Calculated properties

At the PET-OMat-S (machine-learned potential) level, W3Nb3Co7 (space group R3m) shows a lowest optical phonon frequency at Γ (imaginary shown as negative) of 72.95 cm^-1. According to DFT-PBEsol, MgCd2ZnO4 (space group Amm2) has a CBM effective mass of 0.10 m0. At the DFT-HSE06 level, Ga4N3P (space group Pmm2) (remark: doubtful: the step to a band edge, which was taken from another method's bands, may not hold here) shows a calculated energy gap of 0.98 eV. At the DFT-PBE level, YScAlN3 (space group P3m1) shows a harmonic mean of the directional hole effective masses of 0.432 m0. At the PBE+D3(BJ) level, Cu3Au-type La3In (space group Pm-3m) shows a bulk modulus of 42 GPa. At the PET-OMAD-S (machine-learned potential) level, Zn3S2Te (space group P3m1) shows a ΔEf of -0.62 eV/atom. According to PET-MAD-S 1.6 (machine-learned potential), Ge7Si (space group P3m1) (+1% (0001) biaxial strain) (remark: without LO-TO splitting) has a highest Γ-point phonon frequency of 385 cm^-1. At the PBE+D3(BJ) level, In4Se3S (space group P3m1) (-1.2% (0001) biaxial strain) shows a calculated energy gap of 0.58 eV. According to DFT-PBE, GaAs has a ΔEf of -0.35 eV/atom. As measured, it has a formation enthalpy of -17 kcal/mol (298 K). At the DFT (LDA) level, TeSe3 (space group Fmmm) (remark: doubtful: it includes the strain energy of another functional's geometry) shows a configurational energy (Cmmm ordering taken as zero) of 26.54 meV atom⁻¹. According to PBE+D3(BJ), W4Se7Te (space group P3m1) (-3% (0001) biaxial strain) has a strain along the (0001) plane normal of 1.228 %. At the DFT-PBE level, Ga2PSb (space group P-4m2) (+2.4% (001) biaxial strain) shows a unit cell dimension a of 4.237 Å, a c lattice constant of 5.762 Å, a theoretical density of 4.690 g cm⁻³, a mean nearest-neighbour (NN) spacing of 2.523 Å, a shortest Sb–neighbor distance in the first coordination shell of 2.650 Å and a maximum distance from Sb to its first-shell neighbors of 2.650 Å. At the PET-OMAD-S (machine-learned potential) level, Sn2ZnSeTe2 (space group P-3m1) shows a lowest optical phonon frequency at Γ (imaginary shown as negative) of 34.93 cm^-1. At the SCAN level, an ultrathin sheet of CrAsS4 (biaxial in-plane strain ε = +1.5%) (remark: not the ground state) shows a largest local spin magnetic moment μ_spin of 2.925 μB. At the HSE06+D3(BJ) level, Rb6BiAs (space group P4/mmm) (at 4.5 gigapascals) shows a calculated minimum direct energy gap of 1.402 eV. According to DFT-PBEsol, MgOsO3 (space group R-3) has a net magnetic moment μ of 0.18 μB per atom.